First-principles data

Within r²SCAN+rVV10, the (0 1 0) facet of wurtzite-stannite Ag2HgS4Sn is found to have an ionization potential of 5.63 eV.
Within r²SCAN+U, the (1 0 0) facet of Mg3MnO4 [I4/mmm] is found to have an ionization potential of 3.63 eV.
Within r²SCAN, the (1 0 -2) facet of O9PrTa3 [P2_1/m] (remark: 4f levels left out) is found to have an ionization potential of 6.93 eV.
Within r²SCAN, the (1 0 0) facet of PbS4Tm2 [Pnma] (remark: 4f levels left out) is found to have an ionization potential of 5.55 eV.
The (10-14) facet of B2FeInO6 [R-3] was studied in r²SCAN+U, where its ionization potential equals 7.07 eV.
The (01-18) facet of Ca3PbSe4 [R-3m] was studied in r²SCAN, where its ionization potential equals 4.74 eV.
The (0 0 1) facet of CdS4Sb2 [C2/m] was studied in r²SCAN, where its ionization potential equals 5.68 eV.
Within r²SCAN+U, the (110) surface of MgNiO2 [P4/mmm] is found to have an ionization potential of 5.09 eV.
The (0 1 -1) facet of LiO9P3Pb [P-1] was studied in r²SCAN+rVV10, where its ionization potential equals 6.72 eV.
The (0 0 1) facet of layered perovskite K2La2O10Ti3 was studied in r²SCAN, where its ionization potential equals 4.23 eV.
Within r²SCAN, the (10-10) facet of La3RhS7Zn [P6_3] is found to have an ionization potential of 6.07 eV.
The (0 1 0) facet of HgSe3Zn2 [Cc] was studied in r²SCAN+rVV10, where its ionization potential equals 5.81 eV.
The (1 1 0) facet of rutile tin(IV) oxide was studied in r²SCAN+rVV10, where its ionization potential equals 7.69 eV. When SnO2 (P42/mnm) is measured, the ionisation energy is 7.9 eV.
The (0001) facet of MgN2Zn2 [P-3m1] was studied in r²SCAN+rVV10, where its ionization potential equals 3.62 eV.
Within r²SCAN+rVV10, the (1 1 0) facet of wurtz-stannite AgCd2GaS4 is found to have an ionization potential of 6.06 eV.
Within r²SCAN+rVV10, the (100) surface of Sr5Sn2P6 [Pbam] is found to have an ionization potential of 2.96 eV.
Within r²SCAN+rVV10, the (10-10) surface of trigonal Te [P3121] is found to have an ionization potential of 4.93 eV. In experiments on Te (P3121), the ionisation energy is 4.9 eV (photoemission threshold).
The (1 0 0) facet of CuHgInTe3 [C222_1] was studied in r²SCAN, where its ionization potential equals 4.67 eV.
The (011) surface of K4ThO4 [P-1] was studied in r²SCAN, where its ionization potential equals 2.36 eV.
Within r²SCAN+rVV10, the (010) surface of Rb2MgTe2 [Ibam] is found to have an ionization potential of 3.93 eV.
Within r²SCAN+U+rVV10, the (10-10) facet of rhodium bromide [P6_3/mcm] is found to have an ionization potential of 6.28 eV.
The (1 0 0) facet of Na2S3Si [Cmc2_1] was studied in r²SCAN+rVV10, where its ionization potential equals 5.08 eV.
Within r²SCAN+rVV10, the (100) surface of Cd2ZnS3 [Imm2] is found to have an ionization potential of 6.26 eV.
Within r²SCAN, the (01-12) facet of barium cobalt niobate [P-3m1] is found to have an ionization potential of 4.19 eV.